DFT results

We ran r2SCAN meta-GGA on Gd-doped monoclinic ZrO₂ (P21/c) with Gd on 6.25% of cation sites and charge-compensating vacancies on 1.56% of O sites (epitaxial constraint: polar phase (001), biaxial strain -1%, orientation of lowest energy for this phase, 1 SQS, Zr₃₀Gd₂O₆₃) (remark: not checked against measurements) and found that its mean static dielectric constant at fixed strain is 19.2, its clamped out-of-plane static dielectric constant with the long axis normal to the film and the 2-fold axis in-plane is 16.6, its average high-frequency dielectric constant ε_∞ is 4.79, its lowest principal static dielectric constant at constant strain is 16.3, its second-largest principal static permittivity at constant strain is 20.3 and its highest principal component of the static clamped-strain permittivity is 21.1. We ran r2SCAN+rVV10 on a free-standing Hf₀.₅Zr₀.₅O₂ slab (parent phase: polar orthorhombic Pca21, orientation: (110), cation layers: 8) (polar axis c, Hf and Zr in alternate planes, with 1 × (3 O replaced by 2 N) on each face per 37 Å² cell) (remark: not checked against measurements) and found that its layer-resolved ECoN, cation layer 1 from the higher-E_vac surface is 4.9, its layer-resolved ECoN, cation layer 2 from the higher-E_vac surface is 6.1, its layer-resolved ECoN, cation layer 3 from the higher-E_vac surface is 6.8, its layer-resolved ECoN, cation layer 4 from the higher-E_vac surface is 6.6, its layer-resolved ECoN, cation layer 5 from the higher-E_vac surface is 6.6 and its layer-resolved ECoN, cation layer 6 from the higher-E_vac surface is 6.7. When the isolated neutral C–Ir diatomic system (state: lowest found, energy reference: free atoms) is calculated with scalar-relativistic PBE0 (remark: not checked against measurements), the interaction energy ΔE_int at 0.2 Å is 7285.3 eV, the interaction energy ΔE_int at 0.25 Å is 4467.1 eV, the interaction energy ΔE_int at 0.3 Å is 2919.3 eV, the interaction energy ΔE_int at 0.35 Å is 1967.2 eV, the interaction energy ΔE_int at 0.4 Å is 1360.8 eV and the interaction energy ΔE_int at 0.45 Å is 967.9 eV. We ran HSE06 hybrid DFT on Al1 Au2 Hf3 (Fd3̄m, cubic) (at the r2SCAN equilibrium geometry) and found that its ρ₀λ figure of merit in the constant-mean-free-path approximation is 31.3 ×10⁻¹⁶ Ω m². We ran r2SCAN meta-GGA on tetragonal (P42/nmc) HfO2 with Ti on 18.8% of the cation sites (stress-free, one quasi-random Hf26Ti6O64 cell) (remark: not checked against measurements; the tetragonal cell is distorted, and is tetragonal only on average) and found that its smallest of the three pseudocubic lattice parameters is 5.028 Å, its intermediate pseudocubic lattice parameter is 5.045 Å and its longest cell edge in the pseudocubic setting is 5.266 Å. We ran RPBE//rev-vdW-DF2 on the reaction Ru(hfac)* → Ru(CF3C(O)CC(CF3)O)* + H* on Ru(0001) (hfac: hexafluoroacetylacetonate) (remark: this method puts whole depositions too far uphill) and found that its energy change of the surface reaction, each species adsorbed on its own is -0.29 eV. When MoOCl₄ adsorbed on the bare (110) facet of W (coverage 0.88 per nm², reacted: split into MoCl2 (on W), O (on W) and 2 × Cl (on W), 1 Mo-O and 2 Mo-Cl bonds opened) is calculated with rev-vdW-DF2, the d_min(Mo_ads-W_surf) is 2.45 Å. When the Al-F pair (Al on Mo's site and F off-centre on a vacant Mo site) in Mo (Im-3m) (108-site supercell, 1.91 Å apart, on lattice sites 3.15 Å apart, sharing 4 host neighbours, F beside 4 Mo) is calculated with r2SCAN meta-GGA, the nearest F–Mo separation is 2.34 Å and the distance of the fluorine atom from its nominal lattice position is 1.41 Å. We ran LAK on r2SCAN geometries on an O atom (bonded to 3 Ga; 3.53 Å from the defect) at an O vacancy (charge +2; the missing O was bonded to 3 Ga; nearest metals Ga at 2.3 Å, Ga at 2.4 Å, Ga at 2.7 Å, Ga at 3.0 Å and Ga at 3.3 Å) in Ga₂O₃ (amorphous) (remark: such values missed their lab check; a learned potential made the glass) and found that its ¹⁷O quadrupole coupling C_Q (eQV_zz/h) is 5.57 MHz. We ran PBE0-D3(BJ)//ωB97X-D3(BJ) on the gas-phase dissociative ionization e⁻ + SiMe2(SH) → SiMe2⁺ + SH + 2 e⁻ (remark: not checked against measurements) and found that its thermochemical threshold at 0 K is 10.62 eV. We ran LDA on r2SCAN geometries on the (111) coherent twin boundary in Te1 Zn1 (F4̄3m, cubic) (rotation twin, n = 10×10²⁰ cm⁻³) (remark: not checked against measurements) and found that its fault energy per unit area is 6.0 mJ/m². We ran transition-state theory on optB88-vdW//r2SCAN+rVV10 on the reaction [C2H5O]* + MoOCl4 → Cl* + [C2H5O]MoOCl3 at a full inhibitor layer of ethanol (bound by EtOH + OH* → C2H5O* + H2O; 3.4 per nm²) on non-crystalline SiO₂ with 4.1 surface OH groups per square nanometer (1.45 nm² supercell, gas pressure 10 Pa) (remark: not checked against measurements; an unconfirmed saddle; one patch of a glass that a learned potential made; the slab has a lower form; with estimated vibrations) and found that its log10(net TOF / s⁻¹) at 250 °C, without competing reactions is -3.6, its log10(net TOF / s⁻¹) at 400 °C, without competing reactions is -3.1 and its log10(net TOF / s⁻¹) at 550 °C, without competing reactions is -2.7. When a Cl atom (bonded to 3 Hf of the surface) of the adsorbed product of the step HfCl3* → HfCl2* + Cl* (earlier: HfCl4 dissociates at its bond to Cl) on bare monoclinic HfO2(-111) (coverage 0.76 per nm²) is calculated with PBEsol ΔSCF on r2SCAN+rVV10 geometries (remark: its lab check passed, but had no case like this; the product may have lower forms), the Cl 2p3/2 BE (vs. E_vac of the adsorbate-free surface, one-point calibration to experiment) is 203.85 eV. We ran r2SCAN-D4//ωB97X-D3(BJ) on the gas-phase dissociative ionization e⁻ + GeMeF → GeMe + F⁺ + 2 e⁻ (remark: not checked against measurements) and found that its thermochemical threshold at 0 K is 22.96 eV. When a Zn atom (bonded to 4 O; 3.48 Å from the defect) at an O vacancy (charge +2; the missing O was bonded to 1 In and 2 Ga; nearest metals Ga at 2.2 Å, In at 2.3 Å, Ga at 2.4 Å, Ga at 3.4 Å and Zn at 3.5 Å) in amorphous multicomponent oxide with In, Ga and Zn cations in a mole ratio of 2:3:1 is calculated with HSE06 on r2SCAN geometries (remark: such values missed their lab check; a learned potential made the glass), the ⁶⁷Zn quadrupolar coupling constant C_Q is 29.3 MHz. When a Ga atom (neighbours O at 1.87, 1.87 and 1.91 Å; H at 1.51 Å; nearest metal In at 2.96 Å; 1.51 Å from the defect) at an O vacancy holding one H (charge -1; as H on metal; the missing O was bonded to 2 In and 1 Ga; nearest metals Zn at 1.7 Å, In at 2.0 Å, In at 2.5 Å, Zn at 3.0 Å and Ga at 3.5 Å) in amorphous InGaZnO4 (cooled at 270 K/ps) is calculated with r2SCAN meta-GGA (remark: not checked against measurements; a learned potential made the glass; it may ionize in a larger cell; metals trap two of the electrons, and in HSE06 such forms are almost never as stable as charge +1; without the cell's charged background, about 0.2 eV higher per unit of positive charge; with the core hole its sign may differ), the initial-state contribution to the Ga 1s binding energy shift from the average over Ga atoms in the defect-free film is 0.01 eV and the Ga 1s binding energy shift without final-state effects, relative to the same atom in the absence of the defect is -0.36 eV. When interstitial Mn in C (Fd-3m) is calculated with r2SCAN meta-GGA (remark: a lower state may be missing), the m_loc(Mn), q = -2, PAW-sphere projection is 0.56 μ_B. When ZrCd (P4/nmm) (r2SCAN structure) is calculated with HSE06 + Boltzmann transport with a constant relaxation time (remark: the same calculation in r2SCAN missed its lab check on Hall coefficients for a constant mean free path; a component's sign depends on the scattering that is assumed), the ordinary Hall coefficient R_0 at 295 K in a weak field parallel to a (negative for electron-like carriers) is 7.05 ×10⁻¹⁰ m³/C, the ordinary weak-field Hall coefficient at 295 K with the field along the c axis (negative for electron-like carriers) is -0.100 ×10⁻¹⁰ m³/C and the ordinary ⟨R_H⟩ (295 K, B → 0, orientation average) is 4.66 ×10⁻¹⁰ m³/C. When an O atom (bonded to 4 Zn; 3.89 Å from the defect) at an O vacancy (charge 0; the missing O was bonded to 2 In and 3 Zn; nearest metals Zn at 2.0 Å, In at 2.0 Å, Zn at 2.1 Å, In at 2.2 Å and Zn at 2.5 Å) in amorphous In-Zn oxide (In:Zn = 1:2) is calculated with r2SCAN meta-GGA (remark: such values missed their lab check; a learned potential made the glass; it may ionize in a larger cell), the ¹⁷O quadrupole coupling C_Q (eQV_zz/h) is 2.52 MHz and the quadrupolar asymmetry parameter η_Q is 0.26. When H2 adsorbed on a full inhibitor layer of HCOOH (bound by HCOOH + OH* → CHO2* + H2O; 4.5 per nm²) on non-crystalline Al₂O₃ with 7.2 surface OH groups per square nanometer (1.11 nm² supercell, gas pressure 10 Pa) is calculated with transition-state theory on HSE06-D3(BJ)//r2SCAN+rVV10 (remark: r2SCAN+rVV10 missed its lab check on layers' densities and losses; one patch of a glass that a learned potential made; the slab has a lower form), the log10 θ_mol,eq (fractional, non-reactive) at 250 °C is -7.7. We ran DFT (PBEsol) on polar orthorhombic (Pca21) HfO2 with Sc on 6.25% of the cation sites and compensating vacancies on 1.56% of the O sites ((001) film at -1% biaxial strain, one quasi-random Hf30Sc2O63 cell, single domain, axis 1 the long one and 3 along the polarization as counted from fluorite) (remark: not checked against measurements) and found that its C44 is 86 GPa, its C55 is 91 GPa and its C66 is 130 GPa. When a free-standing (001) film of 6 cation layers cut from polar orthorhombic (Pca21) ZrO2 (polar axis c, with 1 × (F⁻ added on the positive face and O replaced by F on the negative face) per 27 Å² cell) is calculated with r2SCAN+rVV10 (remark: not checked against measurements), the mean cation–F bond length for 2-coordinate F on the negatively polarized surface is 2.15 Å, the ⟨q_Bader⟩ of F bound to 2 cations at the P− face is -0.77 e, the mean cation–O bond length for 2-coordinate O on the negatively polarized surface is 1.99 Å, the ⟨q_Bader⟩ of O bound to 2 cations at the P− face is -1.20 e, the mean cation–O bond length for 3-coordinate O on the negatively polarized surface is 2.18 Å and the ⟨q_Bader⟩ of O bound to 3 cations at the P− face is -1.35 e. We ran ωB97M-V//PBE0-D3(BJ) on the gas-phase reaction Ag(acac) → Ag + acac (acac: acetylacetonato) (remark: not checked against measurements) and found that its bond strength as the dissociation enthalpy at T = 298 K is 245.4 kJ/mol, its reaction free energy at 298 K and 1 bar is 204 kJ/mol, its reaction free energy at 500 K and 1 bar is 174 kJ/mol and its reaction free energy at 700 K and 1 bar is 145 kJ/mol. We ran HSE06 hybrid DFT on Lu1 Ni2 Si2 (I4/mmm, tetragonal) (at the r2SCAN equilibrium geometry) and found that its v_F (Fermi-surface average) is 7.07 ×10⁵ m/s.